DFT results

| formula | symmetry | system | theory | result |
|---|---|---|---|---|
| VSnSe4 | - | sheet, -0.75% biaxial strain in its plane | PBE | nearest-neighbor distance averaged over all atoms 2.556 Å; thickness t measured between outermost atomic centres 3.159 Å; distance from selenium to the closest atom in its first coordination shell 2.509 Å; maximum distance from Se to its first-shell neighbors 2.739 Å |
| CoFe$_2$Mn | #47 | - | SCAN | total magnetic moment per atom 2.29 μB/atom |
| Pt$_6$Si$_5$ | #11 | - | r2SCAN | distance from platinum to the closest atom in its first coordination shell 2.338 Å; maximum distance from Pt to its first-shell neighbors 3.017 Å |
| PbCdSc$_4$ | #187 | uniaxial [1$\bar{1}$00] strain of +3% | PET-MAD-S 1.6 (machine-learned potential) | cell volume per atom 23.3 Å3/atom |